Calculated properties

Sc2Ga3AlN6 in P3m1 by r2SCAN (remark: doubtful: it includes the strain energy of another functional's geometry) -> formation energy -1.02 eV/atom
Sn3S4Se2 in Cm, sheet, 1 layer by PET-OMAD-S+D3(BJ) (machine-learned potential) -> formation energy -0.38 eV/atom